- Mg3NiS4 (space group #221): r2SCANh formation energy -1.42 eV/atom
- LaYO2(C2O4) (space group #8): DFT-HSE06 formation energy -2.49 eV/atom